First-principles data

Task: estimate the r2SCAN+U result for MgMn3Mo4O16 (space group P2).
Answer: shear modulus 40 GPa and Young modulus 108 GPa

Task: estimate the r2SCAN+rVV10 result for BaGe3 (space group P63/mmc).
Answer: shear modulus 20 GPa and Young modulus 51 GPa

Task: estimate the DFT-r2SCAN result for Cu3Ga (space group Pmmn).
Answer: shear modulus 48 GPa and Young modulus 130 GPa

Task: estimate the DFT-r2SCAN result for Mg4ZnO5 (space group P-1).
Answer: shear modulus 119 GPa and Young modulus 290 GPa

Q: What does DFT-r2SCAN give for PdIn3 (space group Pnma)?
A: The shear modulus is 28 GPa and the Young modulus is 76 GPa.

Q: What does r2SCAN+rVV10 give for SrNb2Se4 (space group Pbcn)?
A: The shear modulus is 31 GPa and the Young modulus is 82 GPa.

Task: estimate the r2SCAN+rVV10 result for Cu4Pt5IrTe11I4 (space group C2/m).
Answer: shear modulus 18 GPa and Young modulus 47 GPa

Task: estimate the DFT-r2SCAN result for Zr4ON3 (space group Cmmm).
Answer: shear modulus 131 GPa and Young modulus 332 GPa

Q: What does DFT-r2SCAN give for lithium orthoniobate (Li3NbO4) (space group I-42m)?
A: The shear modulus is 34 GPa and the Young modulus is 87 GPa.

Q: What does DFT-r2SCAN give for InZr3N2 (space group P63/mmc)?
A: The shear modulus is 103 GPa and the Young modulus is 258 GPa.

Task: estimate the r2SCAN+rVV10 result for KAl(CN2)2 (space group I-42d).
Answer: shear modulus 14 GPa and Young modulus 36 GPa

Task: estimate the r2SCAN+rVV10 result for CuMgSi3N5 (space group Cc).
Answer: shear modulus 103 GPa and Young modulus 264 GPa

Task: estimate the r2SCAN+rVV10 result for cesium oxide (Cs2O) (space group Fd-3m).
Answer: shear modulus 7 GPa and Young modulus 17 GPa

Q: What does DFT-r2SCAN give for NaLiO (space group Pnma)?
A: The shear modulus is 33 GPa and the Young modulus is 80 GPa.

Q: What does r2SCAN+rVV10 give for Ca7Mg2Sb2Te6 (space group P-3m1)?
A: The shear modulus is 27 GPa and the Young modulus is 66 GPa.

Task: estimate the DFT-r2SCAN result for WPd8 (space group I4/mmm).
Answer: shear modulus 73 GPa and Young modulus 196 GPa